Calculated properties

mBEEF run on Zr₃NiCu₂Al₃ (space group #157) finished: DOS near EF (about ±0.4 eV) = 0.552 states/eV per atom
HSE06 run on MgCdZnSe₃ (space group #156), (11-20) slab, thickness t = 8.3 Å finished: VBM depth below vacuum = 6.46 eV
HSE12s run on Cd3S2Se (space group P63mc), (10-10) surface, 10.9 Å film finished: electron affinity χ = 4.15 eV
HSE06 run on PdAl2 (space group Fm-3m), Pb substituting for Al, 12.5% Pb (remark: doubtful) finished: DOS near EF (about ±0.4 eV) = 0.336 states/eV per atom